Simulation summary

diffusion Monte Carlo on cohesion (with LDA's fixed nodes) run on Ba3P2S8 (P-3m1, no. 164) finished: DMC atomization energy per atom = 4.20 eV per atom
diffusion Monte Carlo on cohesion (with LDA's fixed nodes) run on CaBe2N2 (I4/mcm) finished: DMC atomization energy per atom = 4.92 eV per atom
diffusion Monte Carlo on cohesion (with LDA's fixed nodes) run on two-layer pseudowollastonite (CaSiO3) finished: DMC atomization energy per atom = 6.29 eV per atom
diffusion Monte Carlo on cohesion (with LDA's fixed nodes) run on Sb2O5 (C2/c) finished: DMC atomization energy per atom = 4.23 eV per atom; vs experiment: cohesive energy = 4.2 eV per atom